Simulation summary

formula, system, theory, remark, result
clean TiN(100) surface, "ordered monolayer of the carboxylic acid C5H10O2 (R-COOH → RCOO* + ½ H2, R = butyl)", r2SCAN+rVV10 on rev-vdW-DF2 geometries, "not checked against measurements; a small difference, which magnifies errors", grafting energy per additional molecule between grafting densities of 3.20 and 3.74 nm⁻² (negative = favourable) -2.6 eV; grafting energy per additional molecule between grafting densities of 3.74 and 4.48 nm⁻² (negative = favourable) -2.9 eV
bare Co(0001), "ordered monolayer of the thiol C4H10S (R-SH → RS* + ½ H2, R = butyl)", optB88-vdW on rev-vdW-DF2 geometries, "not checked against measurements; a small difference, which magnifies errors", grafting energy per additional molecule between grafting densities of 3.81 and 4.76 nm⁻² (negative = favourable) -2.1 eV; grafting energy per additional molecule between grafting densities of 4.76 and 5.44 nm⁻² (negative = favourable) -2.1 eV
amorphous HfO₂ with a surface F density of 6.7 nm⁻², "inhibitor layer of butanethiol (bound by BuSH + F* → C4H9S* + HF), surface cell area 1.19 nm²", ωB97M-V//r2SCAN+rVV10, r2SCAN+rVV10 missed its lab check on layers' densities and losses; one patch of a glass that a learned potential made; sensitive to the site; the full layer is unfavourable at 200 °C and 100 Pa; the slab has a lower form; this layer may not form, coverage-dependent reaction energy per added molecule (3.3 to 4.2 molecules per nm²) 0.61 eV; coverage-dependent reaction energy per added molecule (4.2 to 5 molecules per nm²) 1.23 eV
clean copper (100) surface, "ordered monolayer of the thiol C2H6S (R-SH → RS* + ½ H2, R = ethyl)", rev-vdW-DF2, "not checked against measurements; without the metal adatoms that real thiolates bind; a small difference, which magnifies errors", grafting energy per additional molecule between grafting densities of 3.94 and 4.51 nm⁻² (negative = favourable) -1.4 eV; grafting energy per additional molecule between grafting densities of 4.51 and 5.26 nm⁻² (negative = favourable) -1.3 eV